First-principles data

At the r2SCAN on HSE06 geometries level, a nitrogen–sodium defect pair (N(O)–Na(Zn)) in zinc(II) oxide (ZnO) (charge +2, spin 1, about C1 symmetry, nucleus: Zn with 3 O at 1.93 Å and 1 N at 2.08 Å, 2.08 Å from the atom with the most spin) (remark: the isotropic part lacks core polarization) shows an isotropic ⁶⁷Zn hyperfine coupling a of 6.04 MHz and an axial ⁶⁷Zn hyperfine coupling b (A∥ = a + 2b) of 3.53 MHz.
According to DD-PBE0 on HSE06 geometries, a magnesium–zinc defect pair (Mg(Al)–Zn(Al)) in aluminum nitride (AlN) (charge +1, spin 3/2, about C1 symmetry, nucleus: Zn with 4 N at 1.92 to 2.07 Å, part of the defect, 4.92 Å from the atom with the most spin) (remark: the ground state is unsure; the isotropic part lacks core polarization) has an isotropic ⁶⁷Zn hyperfine coupling a of -44.3 MHz and an axial ⁶⁷Zn hyperfine coupling b (A∥ = a + 2b) of -2.19 MHz.
According to DD-PBE0 on HSE06 geometries, a carbon–zinc defect pair (C(Al)–Zn(Al)) in alpha-aluminum oxide (charge +3, spin 3/2, about C3 symmetry, nucleus: Zn with 3 O at 1.88 Å, part of the defect, 5.19 Å from the atom with the most spin) (remark: a state with opposed spins is lower; the ground state is unsure; the isotropic part lacks core polarization) has an isotropic ⁶⁷Zn hyperfine coupling a of 0.02 MHz and an axial ⁶⁷Zn hyperfine coupling b (A∥ = a + 2b) of 0.03 MHz.